{"formula": "PbO (lead monoxide)", "sg": "P4/nmm, tetragonal", "case": "2D slab, 4 monolayers", "xc": "HSE06@PBE", "ionization energy [eV]": 4.85}